1. orthorhombic Sr$_3$Ni$_7$N$_4$ [Immm, orthorhombic]: PBEsol+DMFT at 600 K with a fixed double counting, paramagnetic Sommerfeld constant per formula unit calculated within DMFT 77.1 mJ/(mol K²)